Q: What does DFT-r2SCAN give for Nb₄Ta₄Ti (I4/mmm) (remark: metallic, and in good metals electrons carry most of the heat)?
A: The bulk modulus divided by modulus of rigidity is 4.06, the compressional wave velocity is 4.46 km s⁻¹, the transverse sound velocity is 1.92 km s⁻¹, the mean sound speed is 2.17 km s⁻¹, the Debye temperature (ΘD) is 247 K and the glass limit of κ_lat is 0.67 W/(m·K).

Q: What does DFT-r2SCAN give for AlTiB₄ (Immm)?
A: The per-atom electron population of the occupied Ti(3d) states is 2.9, the normalized first moment of the occupied Ti 3d projected density of states about EF is -2.98 eV, the per-atom electron population of the occupied Al(3p) states is 1.4, the normalized first moment of the occupied Al 3p projected density of states about EF is -8.06 eV, the per-atom electron population of the occupied B(2p) states is 2.7 and the normalized first moment of the occupied B 2p projected density of states about EF is -5.42 eV.